Fe2AsI (#99) by HSEsol => calculated E_gap 0.00 eV
GaNbO4 (I-4m2), (100) surface, 7.6 Å film by HSE06@PBE => calculated E_gap 4.91 eV
ordered Ti0.5Zr0.5C (110) (#123), 20.5-Å-thick slab by r2SCAN+D3(BJ)-ATM => calculated E_gap 0.00 eV
Mo3Se2S4 (P1), sheet, 2 layers by LDA => calculated E_gap 1.13 eV
TaMoO4 (#6) by PBE => calculated E_gap 0.00 eV
calcium fluoride (CaF2), (111) surface slab, thickness t ≈ 9 Å by HSE06 => calculated E_gap 8.61 eV
rutile vanadium dioxide (100) (#136), 11.4-Å-thick slab by LDA (remark: doubtful) => calculated E_gap 0.00 eV [measured: bulk VO2 (phase not stated): band gap = 0.67 eV (semiconducting state, below transition)]
HfTiN (100) (#65), 6.9-Å-thick slab by PBEsol => calculated E_gap 0.00 eV
zinc oxide (ZnO) by PBEsol+D3(BJ) => calculated E_gap 0.97 eV [measured: band gap = 3.4 eV (wurtzite, 300 K)]
beta-silicon nitride (#176) by RPBE => calculated E_gap 4.21 eV [measured: Si3N4 (amorphous): band gap = 5.0 eV (approximate value)]
CsGaS2-mC16 (001), 11.0-Å-thick slab by HSE06@PBE => calculated E_gap 3.68 eV
AlBNP (#187) by HSE06 => calculated E_gap 0.48 eV
ScTiFe2O6 (#146) by PBE (remark: not the ground state) => calculated E_gap 0.00 eV
TiMoPt2Ni2 (Cm), (010) surface, 6.8 Å film by r²SCAN => calculated E_gap 0.00 eV
ordered W0.5Mo0.5Te2 (#12) by rev-vdW-DF2 => calculated E_gap 0.77 eV
ordered CdIn0.5Ga1.5S4 (#5) by r²SCAN => calculated E_gap 1.53 eV